vdW-DF2 predicts that LiAlS2 (R-3m) has an electron effective mass of 0.50 m_e.
HSE06+D3(BJ) gives SbAs3O4F4 (#1) an electron effective mass of 1.24 m_e.
MS-PBEl gives ZnCaBr2 (#166) (remark: doubtful: it relaxed to a cell whose proportions differ from the given one's by over 8%) an electron effective mass of 0.59 m_e.
PBEsol gives GaAgMgTe3 (#8) (remark: doubtful: the gap is so narrow that the bands may be inverted) an electron effective mass of 0.07 m_e.
r2SCAN gives Sr2ZnAsBi (#11) an electron effective mass of 0.09 m_e.
r2SCAN gives SnCdS2 (P-3m1) an electron effective mass of 0.28 m_e.
HSEsol predicts that ordered In0.5Al0.5P0.5Sb0.5 (#17) has an electron effective mass of 0.15 m_e.
HLE17 gives magnesium niobate (MgNb2O6) (#12) (remark: doubtful) an electron effective mass of 1.73 m_e.
optB88-vdW gives ordered CsNaCdTe1.5Se0.5 (#5) an electron effective mass of 0.15 m_e.
HLE17 gives ZrSi2C3 (#25) (remark: doubtful) an electron effective mass of 0.45 m_e.
r²SCAN+rVV10 predicts that MnSr2I6 (#162) (remark: doubtful) has an electron effective mass of 1.93 m_e.
PBEsol predicts that RbNaTeBr6 (P312) has an electron effective mass of 1.42 m_e.
r2SCAN predicts that WHg2MgN4 (#121) has an electron effective mass of 0.37 m_e.
r2SCAN gives stannite CdAg2GeSe4 (#121) (remark: doubtful: the gap is so narrow that the bands may be inverted) an electron effective mass of 0.06 m_e.
HLE17 predicts that ordered In0.5Ga0.5F3 (#148) has an electron effective mass of 0.60 m_e.
r2SCAN predicts that AgNa3Cl3Br (#221) has an electron effective mass of 0.36 m_e.
rMGGAC gives Cs2H2SSe (#6) an electron effective mass of 0.58 m_e.
r2SCAN gives Ba4AsBr2Cl3 (#44) an electron effective mass of 0.52 m_e.
r2SCAN predicts that Ba4H4AtCl3 (#107) has an electron effective mass of 0.57 m_e.
PBEsol gives ordered WSe1.5Te0.5 (#187) (remark: doubtful) an electron effective mass of 0.47 m_e.
PBEsol gives BeLi2SiSe4 (#82) an electron effective mass of 0.41 m_e.
r²SCAN+rVV10 predicts that Ca6S5Te (#12) (remark: doubtful) has an electron effective mass of 0.41 m_e.
rVV10 predicts that BaAs2O4 (#166) (remark: doubtful: two programs disagree under rVV10) has an electron effective mass of 1.90 m_e.
r2SCAN predicts that PbLaO2F (P21/m) (remark: doubtful) has an electron effective mass of 0.89 m_e.